Calculated properties

At the r2SCAN+rVV10 level, a free-standing (111) film of 5 cation layers cut from polar orthorhombic (Pca21) HfO2 (polar axis c, with 4 × (O replaced by NH) on each face per 45 Å² cell) (remark: not checked against measurements; sensitive to the arrangement of H; the k-mesh can miss a band edge) shows an ionisation energy (polarization's positive face) of 3.82 eV, an ionisation energy (polarization's negative face) of 5.25 eV and a calculated band gap (counting any surface states) of 2.79 eV.
At the r2SCAN+rVV10 level, a free-standing (001) film of 6 cation layers cut from antipolar orthorhombic (Pbca) ZrO2 (indexed on a 10.1 × 5.3 × 5.1 Å cell, bare, doped with 2 N for O and 1 O vacancy per 53 Å² cell, dopants in the second cation layer) (remark: not checked against measurements; includes a lasting rearrangement of the host; includes a move of the O vacancy to the surface; the k-mesh can miss a band edge) shows an ionisation energy (face near the dopants) of 7.43 eV, an ionisation energy (far face) of 6.72 eV, an electron affinity (face near the dopants) of 3.83 eV, an electron affinity (far face) of 3.12 eV and a calculated band gap (counting any surface states) of 3.59 eV.